Computed values

| formula | symmetry | system | method | on-site force constant of Re (softest direction) [eV/Å²] | on-site force constant of Re (intermediate direction) [eV/Å²] | on-site force constant of Re (stiffest direction) [eV/Å²] |
|---|---|---|---|---|---|---|
| wurtzite gallium nitride | No. 186 | Re_Ga center, defect charge +2, spin magnetic moment 2 μ_B | r²SCAN | 26.9 | 31.4 | 31.4 |